HgPSeS2, 2D sheet / LAK / ionization energy 6.26 eV
SnCdO2, 2D sheet / LDA (remark: doubtful) / ionization energy 5.06 eV
InTeI, 2D sheet / PBE / ionization energy 6.17 eV
Bi3InSe3Te3, 2D sheet / WC (remark: doubtful) / ionization energy 5.62 eV
HfNBr, sheet, +3% biaxial strain in its plane / revTPSS / ionization energy 6.35 eV
WTe2, 2D sheet, +1.6% in-plane uniaxial strain perpendicular to the shortest lattice vector, other dimensions fixed / r²SCAN+rVV10 / ionization energy 4.91 eV
Bi4SeTe5, 2D sheet, +2% uniaxial strain along the shortest lattice vector / HSE06@PBE (remark: doubtful) / ionization energy 5.96 eV
Hf2N2FBr, 2D sheet / PBEsol (remark: doubtful) / ionization energy 6.36 eV
HfSSe, 2D sheet / r2SCAN / ionization energy 6.15 eV
InBiSb4Se6Te3, 2D sheet, in-plane strain: +4.8%, biaxial / PBEsol (remark: doubtful) / ionization energy 5.61 eV
ZrNBr, 2D sheet / revPBE / ionization energy 6.11 eV
SbInSeTe2, 2D sheet, in the unit cell of SbBiSeTe2 / PBE (remark: doubtful) / ionization energy 5.03 eV